[TASK on r²SCAN geometries] wurtzite-phase CdS (P6_3mc) with an Ga concentration of 2.8×10²⁰ cm⁻³ (1.39% of the Cd sites), neutral dopants in a periodic supercell, lattice constants fixed at the undoped r2SCAN+rVV10 values, without SOC (remark: not checked against measurements): calculated E_C − E_V of the undoped host = 2.803 eV
[transition-state theory on ωB97M-V//r²SCAN+rVV10] H-terminated Si0.5Ge0.5(100)-(2×1) with one H per dimer atom, reaction Si-H* + MgCp2 → Si-Mg(C5H5)* + CpH (ligand exchange on a hydrogen-ended surface), surface cell area 1.22 nm² (remark: not checked against measurements; one random arrangement of the alloy): log10 k (s⁻¹) for barrier crossing from the adsorbed state, 100 °C = -8.3, log10 k (s⁻¹) for barrier crossing from the adsorbed state, 200 °C = -3.8, log10 k (s⁻¹) for barrier crossing from the adsorbed state, 300 °C = -0.9, log10 k (s⁻¹) for barrier crossing from the adsorbed state, 400 °C = 1.2
[DFT (r2SCAN)] monoclinic (P21/c) Hf0.5Zr0.5O2 with Al on 6.25% and Gd on 6.25% of cation sites and compensating vacancies on 3.12% of O sites, fully relaxed, single Hf14Zr14Al2Gd2O62 SQS (remark: not checked against measurements; a more distorted form of the stress-free monoclinic phase is lower): relative energy with respect to the ferroelectric Pca2_1 phase = -36.9 meV per formula unit
[r²SCAN+rVV10] Si(001)-2×1 with all other surface sites capped by H, band of the rock of GeH3 bonded to Ge (2 modes per cell) at the reacting site after the step Ge2H6(g) → Ge2H5* + H* (at the two atoms of one dimer (bare Si and bare Ge)), 2.4 nm² supercell (remark: the product may have lower forms): intensity-weighted mean harmonic frequency = 459 cm^-1, ω_harm (D in place of H) = 337 cm^-1
[DFT (PBEsol)] a 2-atom Sn cluster on bare C54-TiSi2(001), lowest form found, unreacted with the surface (remark: the same calculation in r2SCAN+rVV10 missed its lab check; the program warned about an electronic state; the thin slab distorts; the surface is metastable, as it has a lower form): E_b = (E_slab + n E_atom − E_cluster/slab)/n = 4.18 eV
[DFT (r2SCAN)] amorphous multicomponent oxide with In, Ga and Zn cations in a mole ratio of 2:3:1, O atom (bonded to 1 In and 2 Ga; 2.42 Å from the defect) at an O vacancy (charge 0; the missing O was bonded to 2 In and 1 Ga; nearest metals Ga at 1.5 Å, In at 1.7 Å, In at 2.5 Å, Ga at 2.8 Å and Zn at 3.1 Å) (remark: such values missed their lab check; a learned potential made the glass): ¹⁷O NMR quadrupolar coupling parameter C_Q = 5.72 MHz, η_Q = 0.74
[HSE06-D3(BJ)//r²SCAN+rVV10 with a ωB97M-V cluster correction] amorphous SiO2 with 2.1 OSiMe3 and 2.1 OH per nm², etch step (*O)3Si(OH) + HF(g) + NH3(g) → (*O)3SiF + H2O(g) + NH3(g) (HF replacing OH, with NH3 as the proton's relay), at the Si that starts bonded to O at 1.60, O at 1.61, O at 1.62 and O at 1.65 Å, whose 1.62 Å bond breaks, 1.45 nm² cell (remark: r2SCAN+rVV10 missed its lab check on barriers; a proton is already shared or passed in the adsorbed state; one patch of a glass that a learned potential made; one site of one small amorphous model): E_a (from the adsorbed state) = 0.93 eV, overall energy barrier (largest increase from any state to a subsequent one, including desorption) = 1.22 eV
[hybrid DFT (HSE06)] O interstitial at SiO2/4H-SiC interfaces on the two polar faces, 0.6 Å into the amorphous SiO2 from interface 2, the C face, (000-1), of 4H-SiC against SiO2, bonded to 2 Si at charge 0, bonded to 2 Si at charge -2, Fermi level at the VBM of 4H-SiC, against O2 molecules (remark: one site in one model; the defect moves or rebonds away from this site; not checked against measurements): defect formation energy E_f for q = 0 = -2.20 eV
[LAK on r²SCAN geometries] amorphous multicomponent oxide with In, Ga and Zn cations in a mole ratio of 5:1:6, O atom (bonded to 4 Zn; 3.86 Å from the defect) at an O vacancy (charge 0; the missing O was bonded to 1 In, 1 Ga and 2 Zn; nearest metals Ga at 1.4 Å, Zn at 1.6 Å, Zn at 1.7 Å, In at 2.7 Å and Zn at 3.3 Å) (remark: such values missed their lab check; a learned potential made the glass; the sign means little, as η is near 1): ¹⁷O NMR quadrupolar coupling parameter C_Q = 1.51 MHz
[DD-PBE0 on HSE06 geometries] ordered Hf0.5Zr0.5O2 [Pc], Sc-Ti pair (Sc_Hf–Ti_Hf), polar orthorhombic phase, Hf and Zr in alternate (001) planes, charge 0, spin 1/2, about C1 symmetry, nucleus: Sc with 7 O at 2.10 to 2.32 Å, part of the defect, 2.16 Å from the atom with the most spin (remark: not checked against measurements; a lower, rearranged state exists; the sign means little, as η is near 1): ⁴⁵Sc quadrupolar coupling constant C_Q = -9.34 MHz
[PBEsol on r²SCAN geometries] CoSi2 [Fm-3m], Rh diffusing by the vacancy mechanism, initial configuration Rh on Si site plus V(Si), ground-state pair has Rh shifted to the Co site (remark: the same calculation in r2SCAN missed its lab check; an upper bound; a lower path may be missing): E_a for diffusion at constant c_v = 1.32 eV
[RPBE//rev-vdW-DF2] I–H bond scission in adsorbed HI on Ir(111) with an I precoverage of 5.8 × 10^14 cm⁻², 1.03 nm² surface supercell (remark: any barrier to entering the layer is left out): transition-state energy referenced to the vapour-phase reactant = 0.15 eV
[DFT (PBEsol)] bare Mo(110) surface, band of the C-H stretch of CH bonded to two C and Co (the higher in wavenumber of 2 such; 3 modes per cell) at the reacting site after the step CoCp(CO)2 → Co(C5H5)(CO)* + CO*, 1.1 nm² supercell (remark: the product may have lower forms): average length of the stretching bonds = 1.091 Å
[optB86b-vdW on r²SCAN geometries] Ni2Al3 [P-3m1], Cd migration by the vacancy mechanism, starting from Cd on Ni's site and a vacancy of Ni, whose lowest pair has Cd moved to Al's site (remark: not checked against measurements; the host rearranges differently round the pair and the lone vacancy): impurity–vacancy binding energy (positive if attractive) = 0.31 eV
[hybrid DFT (HSE06)] cubic Y2O3, Ge-vacancy pair (Ge_Y–V_O), energetically preferred configuration in each charge state (remark: not checked against measurements): change in defect formation energy at +1.5% volumetric strain under hydrostatic deformation, charge state +3, Fermi level at the VBM = 74 meV, formation energy shift for q = +3 at E_F = E_V under +2% in-plane biaxial strain on (001), energetically preferred orientation = 204 meV, ΔE_form (-1% strain, uniaxial stress ∥ [110], q = +3, E_F at VBM, most stable orientation) = -59 meV, ΔE_form (+1% strain, uniaxial stress ∥ [110], q = +3, E_F at VBM, most stable orientation) = -4 meV
[HSE06 ΔSCF] o-HfO2(100) on a-SiO2, Si atom (bonded to 4 O at 1.60 to 1.65 Å; 3.1 Å from the defect's centre; 1.7 Å into the amorphous SiO2 from the interface) at interstitial H (charge -1; 1.1 Å into the orthorhombic HfO2 from the interface) in a stack (remark: atoms' shifts narrowly missed their lab check; one small model of the interface; the frozen core made Si's shifts 12% too large in test molecules): E_B − ⟨E_B⟩ for Si 2p (average taken inside the amorphous SiO2 without the defect) = -1.09 eV
[DD-r²SCAN] 3C-SiC [F-43m], Cu on Si's site, net spin 2 μB at charge +1 and 3 μB at charge 0 (remark: the spin is unsure; such barriers missed their lab check, and real ones can be far lower): ΔE_b for h⁺ capture (Marcus), initial charge state 0 = 0.01 eV
[r²SCAN+rVV10] zero-bias junction of w-Al0.86B0.14N(0001) with Si-terminated CoSi2(111) on both sides, 8 cation planes thick, ordered alloy with zigzag chains of the rarer cation, fluorite-type CoSi2 strained to fit the film, abrupt single-domain model, planes counted from the interface that the polarization points away from (remark: not checked against measurements; the electrode is strained by up to 7.1%; an electrode reconstructed): DOS at the Fermi level in cation layer 1 = 0.0022 per eV per cation, DOS at the Fermi level in cation layer 2 = 0.00022 per eV per cation, DOS at the Fermi level in cation layer 3 = 2.7e-05 per eV per cation, DOS at the Fermi level in cation layer 4 = 7.2e-06 per eV per cation, DOS at the Fermi level in cation layer 5 = 4.2e-05 per eV per cation, DOS at the Fermi level in cation layer 6 = 0.00026 per eV per cation
[r²SCAN+rVV10] adsorbate-free TiN(100), reaction MeOH → OMe* + H* (dissociative adsorption), surface cell area 1.16 nm² (remark: its electronic state is in doubt): q_Bader of the reacting Ti atom at the TS = 1.84 e, q_Bader of the reacting N atom at the TS = -1.78 e, q_Bader of the reacting O atom at the TS = -1.20 e, q_Bader of the reacting H atom at the TS = 0.52 e
[DFT (PBEsol)] baddeleyite-type HfO2, N at the O position (N_O), 3-coordinated O site, q = +4, 1 unpaired electron(s), off-site N resembling an interstitial next to a vacancy: interatomic distance from N to its 2nd nearest Hf among the neighbours of N and of its original site = 2.52 Å, N–Hf stretching force constant for the 2nd nearest Hf atom among the neighbors of N and of its initial site = 0.6 eV/Å², d(N–O) for the 3rd closest O neighboring N or its starting site = 2.54 Å, longitudinal spring constant between nitrogen and its 3rd nearest oxygen atom among the neighbors of its relaxed and initial positions = 1.6 eV/Å², d(N–Hf) for the 3rd closest Hf neighboring N or its starting site = 2.76 Å, longitudinal spring constant between nitrogen and its 3rd nearest hafnium atom among the neighbors of its relaxed and initial positions = 3.0 eV/Å²
[rev-vdW-DF2] Ni-terminated δ-Ni2Si(100) slab with F in a subsurface interstitial position, b < a < c setting, F coverage 1.9 nm⁻², lowest-energy site 2.15–4.3 Å deep (remark: metastable, as a structure with a displaced host atom lies lower): F z-coordinate relative to the top atoms of the clean slab (positive towards vacuum) = -3.90 Å, distance between F and the closest Si atom = 1.75 Å, distance between F and the closest Ni atom = 2.05 Å, net Bader charge of F = -0.89 e
[r²SCAN on r²SCAN+rVV10 geometries] bare (010) surface of NiSi (space group Pnma, b < a and b < c), N atom (bonded to 2 C and Sn, and to Ni of the surface; one of 2 alike) of intact adsorbed Sn(NMe2)4, adsorbate coverage of 0.44 per nm² (remark: the thin slab distorts; the surface is metastable, as it has a lower form; at best metastable, as a reacted form is lower): Q_Bader of N (ground state) = -1.18 e, N Bader charge (core-hole state, incl. hole charge) = -1.17 e, ΔN_Bader of the adsorbate (core-hole state minus ground state, overestimates charge transfer) = 0.65, range of initial-state N 1s core-level shifts among like atoms (max − min) = 0.17 eV
[r²SCAN with a full core hole] amorphous multicomponent oxide with In, Ga and Zn cations in a mole ratio of 1:1:4, O atom (neighbours Ga at 1.87 Å (which has 4 O), Zn at 1.94 Å (4 O), In at 2.13 Å (5 O); 2.86 Å from the defect) at an O vacancy (charge +2; the missing O was bonded to 1 In and 2 Zn; nearest metals Zn at 1.9 Å, Zn at 2.2 Å, Zn at 2.6 Å, In at 3.0 Å and In at 3.4 Å) (remark: such values missed their lab check; a learned potential made the glass): defect-induced shift of the same atom's O K-edge onset = -0.51 eV, defect-induced shift of the same atom's O K-edge absorption centroid = 0.02 eV
[ωB97M-V//ωB97X-D3(BJ)] gas-phase dissociation Ru(CO)2(tBu-dad) → Ru(CO)(tBu-dad) + CO, tBu-dad: 1,4-di-tert-butyl-1,4-diazabutadiene (remark: not checked against measurements; a ground state's spin is unsure): bond dissociation energy at 0 K = 1.84 eV